Computed values

- gallium monoarsenide, nitrogen atom occupying an arsenic lattice site paired with gallium on the arsenic site, charge 0, spin 1, about Cs symmetry, nucleus: As with 4 Ga at 2.44 to 2.56 Å, 3.81 Å from the atom with the most spin, mean of 2 alike: HSE06 (remark: the ground state is unsure; the isotropic part lacks core polarization; in a test radical the isotropic part was over 25% off the all-electron value) ⁷⁵As A-tensor principal value closest to zero 19.3 MHz, intermediate-magnitude principal value of the ⁷⁵As hyperfine tensor 20.2 MHz, ⁷⁵As principal hyperfine coupling constant of largest magnitude 39.0 MHz
- TiN(111), with a full layer of F in the places of the next N, band of the symmetric Ti-F stretch of F bonded to three Ti (the higher in wavenumber of 2 such; one mode per cell), cell area 0.9 nm²: rev-vdW-DF2 (remark: such values missed their lab check in r2SCAN+rVV10; an idealized termination) vibrational frequency in the harmonic approximation 498 1/cm
- dissociation of adsorbed Ta(CH3)2(NH)Cl2 to adsorbed Ta(CH3)(NH)Cl2 and CH3 on N-terminated ε-TaN(10-11): rev-vdW-DF2 (remark: this method puts whole depositions too far uphill) ΔEr (each adsorbed species calculated separately) -1.18 eV
- amorphous In-Ga-Zn oxide (In:Ga:Zn = 1:3:2), O atom (bonded to 2 Ga and 1 Zn; 3.64 Å from the defect) at interstitial H (charge -1; as H on metal; nearest metals Zn at 1.7 Å, Zn at 1.7 Å, Ga at 2.6 Å, Ga at 3.0 Å and Zn at 3.6 Å): r²SCAN (remark: not checked against measurements; a learned potential made the glass; usually not the lowest form at this charge; without the cell's charged background, about 0.2 eV higher per unit of positive charge; with the core hole its sign may differ) initial-state O 1s core-level binding energy shift relative to the O average in the defect-free film -0.41 eV, initial-state O 1s core-level binding energy shift relative to the same atom in the defect-free structure -0.16 eV